First-principles data

GGA-PBEsol run on monoclinic Cu2ZnSiSe2Te2 (space group C2, no. 5) finished: formation energy = -0.25 eV/atom